Calculated properties

Compound, Symmetry, Case, Method, Result, observed
AlNbC2, P63mc, -, PET-OMAD-S (machine-learned potential), V/N 13.0 Å3/atom, -
β-tridymite silicon(IV) oxide, P6₃/mmc, under biaxial strain of +0.8% in the (101̄0) plane, GLLB-SC, electron effective mass m* 0.62 mₑ, "SiO2 (amorphous): electron mass = 0.5 m_e (film, tunnelling effective mass, thermally grown thin oxide, Fowler-Nordheim tunnelling)"
SnZnSi₂O₆, C2/c, under biaxial strain of +1.5% in the (100) plane, r²SCAN, a-axis lattice constant 10.77 angstrom; unit-cell parameter b 9.755 angstrom; lattice parameter c 5.522 angstrom; calculated density 4.118 g/cc; nearest-neighbor distance averaged over all atoms 1.710 angstrom; shortest bond length from Si to its first coordination sphere 1.612 angstrom, -
KCsClI, P4/mmm, at 0.5 GPa, PBEsol+D3, V/N 42.9 Å3/atom, -
ErTaO2S2, R-3m, -, PBEsol, magnetic moment per atom 0.45 Bohr magnetons per atom, -
Ti₅SnN₆, C2/m, "(001) in-plane biaxial strain of +4.5%, no out-of-plane cell relaxation", LDA, average DOS within approximately ±0.4 eV of the Fermi level 0.533 states/eV per atom, -
GST-124, -, freestanding sheet, PBE, calculated band gap 0.33 eV, -
MoReS₄, Cm, under uniaxial strain of -2.4% in the [010] direction, PBEsol, average DOS within approximately ±0.2 eV of the Fermi level 0.406 states/eV per atom, -
Mg₃Cd₅S₇Se, P3m1, -, PBEsol, calculated minimum direct energy gap 1.113 eV, -
NaLiNb2O4, P-3m1, -, GW (G0W0@PBE), calculated minimum direct energy gap 2.388 eV, -
1T-tantalum disulphide, P3̄m1, "uniaxial [11̄00] strain of +1%, laterally clamped", LDA, lowest zone-center optical phonon frequency (negative if imaginary) 226.8 cm-1, -
Sr₂ZrSnO₆, C2/m, under biaxial strain of +1.5% in the (001) plane, rigid-ion Morse (force field), "elastic strain energy 5.206 meV per atom; average in-plane normal stress (+ tensile, − compressive) 3.993 GPa", -